[DFT (PBEsol)] ordered PbTe0.5Se0.5 [P4/nmm]: formation energy = -0.43 eV per atom
[r2SCAN meta-GGA] NbO2F [P4/mmm] (remark: doubtful: it includes the strain energy of another functional's geometry): formation energy = -2.97 eV per atom
[PET-MAD-S 1.6 (machine-learned potential)] LiAgF2 [P6_3/mmc]: formation energy = -2.17 eV per atom
[LAK] TiPtSi2 [Pmn21]: formation energy = -0.55 eV per atom
[PET-OMAD-S (machine-learned potential)] TiNbTa2Si8 [C222], (1,1) superlattice: formation energy = -0.63 eV per atom
[DFT-LDA] HfCo2Si [P4/mmm]: formation energy = -0.56 eV per atom
[PET-OMAD-S (machine-learned potential)] ordered SnS0.5Se0.25Te0.25 [Pm]: formation energy = -0.40 eV per atom
[r2SCAN meta-GGA] AgAuCuIn [Pmm2], (2,2) superlattice: formation energy = -0.01 eV per atom
[DFT (PBEsol)] D0a MoNi3: formation energy = -0.12 eV per atom
[r2SCAN+rVV10] Zr2CN [C2/m] (remark: doubtful: it includes the strain energy of another functional's geometry): formation energy = -1.61 eV per atom
[PET-OMat-S (machine-learned potential)] In2GaSb3 [I-4m2]: formation energy = -0.11 eV per atom
[DFT (PBE)] ordered Hf0.5Zr0.5NbN2 [Pmm2], (1,1) superlattice: formation energy = -1.39 eV per atom
[DFT (PBEsol)] ordered YAl0.5Ga0.5N2 [P3m1], (2,2) superlattice: formation energy = -1.09 eV per atom
[MACE-MPA-0 (machine-learned potential)] cubic BaSnO3 [Pm-3m]: formation energy = -2.33 eV per atom
[SevenNet-l3i5 (machine-learned potential)] MnFeCo2Pd2Ni2 [Pmmm], 2 + 2 superlattice: formation energy = 0.01 eV per atom
[DFT (PBE)] NiPtPd2Si4 [P-1], (2,2) superlattice: formation energy = -0.55 eV per atom
[SevenNet-0 (machine-learned potential)] Sc4AlGaN6 [P4/nmm], (2,2) superlattice: formation energy = -1.48 eV per atom
[DFT-LDA] TiRuRhCo [Pmmm] (remark: doubtful: it includes the strain energy of another functional's geometry): formation energy = -0.38 eV per atom
[PET-OMat-S (machine-learned potential)] NbS2, sheet (remark: doubtful: it includes the strain energy of another functional's geometry): formation energy = -1.02 eV per atom
[DFT (PBE)] tulameenite (FePt2Cu) (remark: not the ground state): formation energy = -0.18 eV per atom
[r2SCAN meta-GGA] ordered W0.5Mo0.5PSb0.5As0.5 [Cm], (1,1) superlattice: formation energy = -0.13 eV per atom
[r2SCAN meta-GGA] BiTeF [P6_3mc]: formation energy = -1.20 eV per atom
[rSCAN] ordered Ga0.75Al0.25P0.5Sb0.5 [Cm] (remark: doubtful: it includes the strain energy of another functional's geometry): formation energy = -0.34 eV per atom
[DFT (PBE)] ZrNbCN [P4/mmm], (1,1) superlattice: formation energy = -1.13 eV per atom
[DFT (PBEsol)] In3NPSb [P3m1]: formation energy = 0.16 eV per atom
[DFT (PBE)] CdHg2Zn3S6 [Cm]: formation energy = -0.51 eV per atom
[DFT (PBEsol)] ordered Sn0.75Si0.125Ge0.125 [P-4m2], (2,2) superlattice: formation energy = 0.07 eV per atom
[PET-OMAD-S (machine-learned potential)] Au3CuSb4 [P2/m]: formation energy = -0.02 eV per atom
[SevenNet-l3i5 (machine-learned potential)] ordered Cd0.5Zn0.5O [P-4m2]: formation energy = -1.19 eV per atom
[PBE+D3(BJ)] HfSTe [P3m1]: formation energy = -1.24 eV per atom
[DFT-LDA] ordered Mo0.5W0.5GeSi [Amm2], (1,1) superlattice: formation energy = -0.30 eV per atom
[DFT (PBEsol)] RuRhCoNi [Pm], (1,1) superlattice: formation energy = 0.11 eV per atom